We ran r2SCAN+rVV10 with HSE06 band edges on the tetragonal InGaSb<sub>2</sub>(001) [zincblende (100)]/tetragonal Cu<sub>2</sub>HgSiTe<sub>4</sub>(001) heterointerface and found that its valence band offset E<sub>v</sub>(InGaSb<sub>2</sub>) − E<sub>v</sub>(Cu<sub>2</sub>HgSiTe<sub>4</sub>) is 0.914 eV and its conduction band offset E<sub>c</sub>(InGaSb<sub>2</sub>) − E<sub>c</sub>(Cu<sub>2</sub>HgSiTe<sub>4</sub>) is 0.333 eV. We ran r2SCAN+rVV10 on the cubic ZrMo<sub>2</sub>(100)/pyrochlore bismuth iridate (100) interface and found that its work of separation is 5.35 J/m2, its minimum interfacial distance is 1.99 angstrom and its contact potential difference V<sub>CPD</sub> is -1.03 eV. When the tetragonal InGaSb<sub>2</sub>(100) [zincblende (110)]/tetragonal zinc silicon arsenide (110) interface is calculated with r2SCAN+rVV10, the work of separation is 0.790 J/m2, the minimum interfacial distance is 2.39 angstrom and the interface dipole Δ is -0.579 eV. When the fcc gold(100)/rhombohedral copper aluminum oxide (01-12) interface is calculated with r2SCAN+rVV10, the minimum interfacial distance is 2.78 angstrom and the interface dipole Δ is 0.726 eV. We ran r2SCAN+rVV10 on the γ′-Cu<sub>3</sub>Al(021)/AlB2-type yttrium disilicide (10-11) interface and found that its work of separation is 2.23 J/m2, its minimum interfacial distance is 2.24 angstrom and its contact potential difference V<sub>CPD</sub> is 0.629 eV. When InAlN<sub>2</sub> (Pna2<sub>1</sub>) is calculated with DFT-r2SCAN, the computed electronic band gap is 2.04 eV. Experimentally, Al0.5In0.5N (alloy, wurtzite, P63mc) has an optical gap of 2.56 eV (film, sputtered on sapphire, degenerate n-type 10^20-10^21 cm-3, Burstein-Moss shifted). When the rocksaline MgMoN<sub>2</sub>(10-10)/orthorhombic indium monosulfide (101) heterointerface is calculated with r2SCAN+rVV10 with HSE06 band edges, the valence band offset E<sub>v</sub>(MgMoN<sub>2</sub>) − E<sub>v</sub>(InS) is 1.87 eV and the conduction band offset E<sub>c</sub>(MgMoN<sub>2</sub>) − E<sub>c</sub>(InS) is 1.26 eV. When the orthorhombic yttrium fluoride (010)/half-Heusler ZrCoBi(110) interface is calculated with r2SCAN+rVV10, the work of separation is 0.688 J/m2, the minimum interfacial distance is 2.25 angstrom and the interface dipole Δ is -0.396 eV. We ran r2SCAN+rVV10 on the β-MoTe<sub>2</sub>(001)/rhombohedral indium monoselenide (0001) interface (remark: this method failed a lab check: work of separation) and found that its work of separation is 0.261 J/m2. When Fe<sub>5</sub>Ni<sub>6</sub>Ge (Immm) is calculated with DFT-r2SCAN, the K<sub>0</sub> is 183 GPa. We ran r2SCAN+rVV10 with HSE06 band edges on I4/mmm In(101) on Cm ScAl3N4(010) [wurtzite (11-20)] (remark: this method failed a lab check: a barrier's change between two metals on one substrate) and found that its n-SBH is 1.90 eV and its p-SBH is 3.14 eV. We ran r2SCAN+rVV10 on the cubic ceria(111)/hexagonal silicon nitride (0001) interface and found that its work of separation is 3.02 J/m2, its minimum interfacial distance is 1.66 angstrom and its interface dipole Δ is -1.53 eV.